1. amorphous indium gallium zinc oxide with an atomic ratio of In:Ga:Zn = 1:2:1, Ga atom (bonded to 4 O; 3.83 Å from the defect) at an O vacancy holding two H (charge +2; as one H on metal and a hydroxyl; the missing O was bonded to 2 In, 1 Ga and 1 Zn; nearest metals Zn at 2.0 Å, In at 2.2 Å, In at 2.3 Å, Ga at 2.5 Å and In at 3.4 Å): DFT-r2SCAN (remark: not checked against measurements; a learned potential made the glass; without the cell's charged background, about 0.2 eV higher per unit of positive charge; with the core hole its sign may differ) initial-state Ga 1s binding-energy shift (relative to its element's mean in the defect-free film) -0.44 eV, initial-state Ga 1s binding-energy shift (relative to the same atom without the defect) -0.24 eV
2. hydroxylated m-ZrO<sub>2</sub>(001) slab with 7.5 bridge-bonded OH per nm² of surface, surface Zr atom (bonded to 6 O, and to O of the adsorbate; 1.0 Å below the adsorbate-free surface's top heavy atom) beside the adsorbed product of the step O-H* + AlMe2(OiPr) → O-AlMe(OiPr)* + CH4, coverage 0.93 per nm²: PBEsol ΔSCF on r²SCAN+rVV10 geometries (remark: its lab check passed, but had no case like this; the product may have lower forms; less sure for a transition metal in a compound) core-level Zr 3d5/2 binding-energy shift (relative to the substrate's own line) -0.08 eV
3. the reaction Ni(CH3NC(CH3)NCH2)* → Ni* + CH3NC(CH3)NCH2* on Al-terminated Ni2Al3(10-11): rev-vdW-DF2 (remark: this method puts whole depositions too far uphill) reaction energy (each species adsorbed separately) -0.21 eV
4. oxygen vacancy (V_O) in amorphous tin zinc oxide with Sn:Zn = 1:1, mean over 3 sites with 2 Sn + 2 Zn around the O site: DFT-HSE06 (remark: a learned potential made the glass; not checked against measurements; the RPA puts such levels lower in energy; some of its traps are shallow in r2SCAN, and may ionise in a larger cell) transition level below conduction band (+2/0) -0.26 eV, transition level below conduction band (+2/0, after any downhill hop at each charge) -0.34 eV, transition level below conduction band (+2/0, with both charges kept at one site) 0.06 eV
5. Ca/W co-substituted Pca2₁ ZrO<sub>2</sub> (Ca on 3.12% of cation sites, W on 3.12% of cation sites), stress-free, one quasi-random Zr30CaWO64 cell, single domain, axis 1 the long one and 3 along the polarization as counted from fluorite: DFT-PBEsol (remark: not checked against measurements) piezoelectric constant d33 -2.5 pm/V, piezoelectric constant d31 -3.8 pm/V, piezoelectric constant d32 -2.8 pm/V, piezoelectric constant d15 -3.6 pm/V, piezoelectric constant d24 9.9 pm/V, piezoelectric constant d33,f of a clamped film (along c) -4.62 pm/V
6. unpassivated Si(111) surface in the 2×2 adatom–rest-atom structure, surface Si atom (bonded to 3 Si, and to C of the adsorbate; 0.2 Å above the adsorbate-free surface's top heavy atom) beside reacted GaMe3 (split into C2H6Ga (on Si) and CH3 (on Si)), coverage 0.65 per nm²: PBEsol ΔSCF on r²SCAN+rVV10 geometries (remark: its lab check passed, but had no case like this; the real surface's full reconstruction is left out; other products may be lower) core-level Si 2p3/2 binding energy (from the vacuum level of the adsorbate-free surface, calibrated to one measured line) 104.71 eV, core-level Si 2p3/2 binding-energy shift (relative to the substrate's own line) 0.48 eV
7. amorphous In-Ga-Zn oxide (In:Ga:Zn = 1:1:2), Zn atom (bonded to 4 O; to 5 O without the defect; 2.65 Å from the defect) at an O vacancy holding one H (charge -1; as H on metal; the missing O was bonded to 2 In and 2 Zn; nearest metals Zn at 1.9 Å, In at 2.1 Å, Zn at 2.7 Å, In at 3.0 Å and Ga at 3.2 Å): LAK on r²SCAN geometries (remark: such values missed their lab check; a learned potential made the glass; metals trap two of the electrons, and in HSE06 such forms are almost never as stable as charge +1) quadrupole coupling C_Q of ⁶⁷Zn 19.3 MHz
8. short-circuited CoSi<sub>2</sub>(001)/ZrO<sub>2</sub>(001)/CoSi<sub>2</sub>(001) capacitor with a ferroelectric Pca2_1 film and Co-terminated electrodes, 8 cation planes thick, fluorite-type CoSi2 strained to fit the film, abrupt single-domain model, polarization counted from cubic fluorite, polarized from bottom to top, with one O moved from the film's outermost layer into the electrode at the top interface, one per 53 Å², neutral cell, planes counted from the interface that the polarization points away from: r²SCAN+rVV10 (remark: not checked against measurements) defect-induced band shift relative to the Fermi level in cation plane 1 -0.06 eV, defect-induced band shift relative to the Fermi level in cation plane 2 -0.09 eV, defect-induced band shift relative to the Fermi level in cation plane 3 -0.12 eV, defect-induced band shift relative to the Fermi level in cation plane 4 -0.16 eV, defect-induced band shift relative to the Fermi level in cation plane 5 -0.19 eV, defect-induced band shift relative to the Fermi level in cation plane 6 -0.20 eV
9. 4H-SiC, Ni substituting for Si (Ni<sub>Si</sub>), 4H polytype, hexagonal (h) Si site, charge -2, 2 unpaired electrons, no free-carrier scattering, 1e20 defects/cm³: PBEsol (partly with r²SCAN force constants) + T-matrix and Boltzmann transport (remark: the same calculation in r2SCAN missed its lab check on dopants that give free carriers; the defect's scattering is probably a little low; leaves out scattering by the defect's spin or reorientation; from a small supercell, whose images affect the defect strongly; the force constants are rough; sensitive to a small gap between the defect's levels) lattice thermal conductivity at 300 K (perpendicular to c) 73.2 W/(m K), lattice thermal conductivity at 300 K (along c) 71.3 W/(m K)
10. solution-phase (water) cleavage of Si-H in cluster Si(GeH<sub>3</sub>)<sub>3</sub>-H representing SiGe, by H2O aided by NH<sub>3</sub>, 3 further explicit waters, etchant at 1 mol/L, associative path: ωB97M-V/SMD//B3LYP-D4 (remark: this method missed its lab check; the change with temperature is unreliable) Gibbs energy barrier at 80 °C (largest rise from the reactants or any minimum reached first) 119.0 kJ/mol, log10 of the Eyring rate per bond in s⁻¹ (80 °C, 1 mol/L of etchant) -4.7
11. WSi<sub>2</sub> (#139), N interstitial (N<sub>i</sub>), most stable site, N next to 2 Si and 2 W, N taken from N2 gas: r²SCAN+rVV10 on rescaled r²SCAN geometries (remark: not checked against measurements) solution energy (without zero-point energy) 3.12 eV, solution energy (with zero-point energy from r2SCAN) 3.16 eV
12. pristine (111) facet of Ni, ordered monolayer of the phosphonic acid C11H26NO3P (R-PO(OH)2 → RPO3H* + ½ H2, R = 11-aminoundecyl), 3.85 molecules per nm², 1 per cell: optB88-vdW on rev-vdW-DF2 geometries (remark: not checked against measurements; noisy by about 0.05 eV) work function of the uncoated surface 5.39 eV
13. α-cristobalite SiO2(101) with 4.9 single silanols per nm², C atom (in C8H23N4Ta; bonded to 3 H and N; one of 7 alike) of the adsorbed product of the step O-Ta(NMe2)4* + H → O-Ta(NMe2)3(NMeCH2)* + H2 (earlier: Ta(NMe2)5 binds at O-H and loses NMe2 as HNMe2), coverage 0.61 per nm²: PBEsol ΔSCF on r²SCAN+rVV10 geometries (remark: its lab check passed, but had no case like this; the product may have lower forms) core-level C 1s binding energy (from the vacuum level of the adsorbate-free surface, calibrated to one measured line) 290.91 eV
14. CH<sub>2</sub>NC on Al/Ru-terminated RuAl(110): RPBE//rev-vdW-DF2 (remark: the same calculation in rev-vdW-DF2 missed its lab check) formation energy (against CH4(g), NH3(g) and H2(g)) 3.55 eV
15. pristine (0001) facet of Ru, ordered monolayer of the amine C18H39N (R-NH2 → RNH2*, R = octadecyl): rev-vdW-DF2 (remark: not checked against measurements; a small difference, which magnifies errors) reaction energy per added molecule (on going from 3.97 to 4.54 per nm², negative if favourable) -1.5 eV, reaction energy per added molecule (on going from 4.54 to 5.29 per nm², negative if favourable) -1.9 eV
16. W–O bond cleavage in WO<sub>2</sub>(OH)-OWO<sub>2</sub>OH (a cluster model of WO<sub>3</sub>) by H<sub>2</sub>SO<sub>4</sub> in aqueous solution, 3 further explicit waters, etchant at 1 mol/L, its parts already together, a path on which the metal first binds the new group: r²SCAN-D4/SMD//B3LYP-D4 (remark: this method missed its lab check; the change with temperature is unreliable; the metal has fewer neighbors than in many solids, so may react far more easily than its film; the metal may hold too few waters; ωB97M-V's barriers on metals are below measured ones; forms with a further bridge, which can be much lower, were left out) log10 of the Eyring rate per bond in s⁻¹ (80 °C, 1 mol/L of preassociated etchant) 7.2, log10 of the Eyring rate per bond in s⁻¹ (160 °C, 1 mol/L of preassociated etchant) 8.3
17. amorphous Al<sub>2</sub>O<sub>3</sub> with 7.2 F/nm², ligand transfer F* + SiBr4 → Br* + SiFBr3, which hands Br to a top Al atom (originally bonded to 2 O and 2 F), 1.11 nm² cell: ωB97M-V//r²SCAN+rVV10 (remark: not checked against measurements; one patch of a glass that a learned potential made; the surface is metastable, as it has a lower form) adsorption energy before reaction (negative if bound) -0.71 eV, reaction energy (from the separated reactants to the separated products) -0.32 eV, reaction energy (from the separated reactants to the adsorbed products, before desorption) -0.73 eV, desorption energy of the gaseous product 0.41 eV
18. amorphous indium zinc oxide with an atomic In:Zn ratio of 1:5, O atom (bonded to 1 In and 3 Zn; 2.77 Å from the defect) at interstitial H (charge -1; as H on metal; nearest metals Zn at 1.6 Å, Zn at 1.7 Å, Zn at 2.4 Å, Zn at 2.5 Å and In at 3.1 Å): DFT-r2SCAN (remark: such values missed their lab check; a learned potential made the glass; usually not the lowest form at this charge) quadrupole coupling C_Q of ¹⁷O 3.37 MHz, field-gradient asymmetry η 0.33
19. Pd2Si (P-62m), Ge migration by the vacancy mechanism, on Pd's site, paired with a vacancy of Pd, rich limits set by the pure elements or spontaneous vacancies, ignoring other compounds: DFT-r2SCAN (remark: this method missed its lab check; diffusion in real samples may be far faster) activation energy of diffusion with equilibrium vacancies (Pd-rich) 2.11 eV, activation energy of diffusion with equilibrium vacancies (Si-rich) 1.07 eV
20. F⁻-induced Si-H bond rupture in the SiH<sub>2</sub>(GeH<sub>3</sub>)-H cluster of SiGe, with NH<sub>4</sub>⁺, in water, 3 further explicit waters, etchant at 1 mol/L, its parts already together, associative path: LC-ωPBE-D3(BJ)/SMD//B3LYP-D4 (remark: this method missed its lab check) Gibbs energy barrier at 25 °C (largest rise from the reactants or any minimum reached first) 99.6 kJ/mol, log10 of the Eyring rate per bond in s⁻¹ (25 °C, 1 mol/L of preassociated etchant) -4.7
21. rhombohedral BaTiO3 (R3m), Ru on Ti's site: DFT-HSE06 lowest stable charge -2 e
22. surface reaction POF<sub>3</sub>_ads → PF<sub>2</sub>O_ads + F_ads on single-crystal Rh(100): harmonic transition-state theory on optB88-vdW//rev-vdW-DF2 (remark: the same calculation in rev-vdW-DF2 missed its lab check on barriers) log10 of the forward rate constant in s⁻¹ (200 °C) 11.1, log10 of the forward rate constant in s⁻¹ (300 °C) 11.4, log10 of the forward rate constant in s⁻¹ (400 °C) 11.7, log10 of the backward rate constant in s⁻¹ (300 °C, per site at unit coverages) 4.2, log10 of the reaction probability per collision from the gas (300 °C) 0.0
23. wurtzite ZnO (#186), C substituting for O (C<sub>O</sub>), charge +3, 1 unpaired electron, C relaxed off the site, like an interstitial beside a vacancy: DFT-HSE06 distance from C to O (the nearest O among the neighbors of C and of its starting site) 1.21 Å, distance from C to Zn (the nearest Zn among the neighbors of C and of its starting site) 2.03 Å, distance from C to Zn (the 2nd nearest Zn among the neighbors of C and of its starting site) 2.26 Å, distance from C to Zn (the 3rd nearest Zn among the neighbors of C and of its starting site) 2.89 Å, distance from C to Zn (the 4th nearest Zn among the neighbors of C and of its starting site) 3.74 Å
24. amorphous indium gallium zinc oxide with an atomic ratio of In:Ga:Zn = 2:3:1, O atom (bonded to 2 In and 1 Ga; 2.17 Å from the defect) at an O vacancy holding two H (charge +2; as one H on metal and a hydroxyl; the missing O was bonded to 2 In and 1 Ga; nearest metals Ga at 1.8 Å, In at 2.1 Å, In at 2.5 Å, Ga at 2.9 Å and Zn at 3.1 Å): DFT-r2SCAN (remark: such values missed their lab check; a learned potential made the glass) quadrupole coupling C_Q of ¹⁷O 4.81 MHz, field-gradient asymmetry η 0.08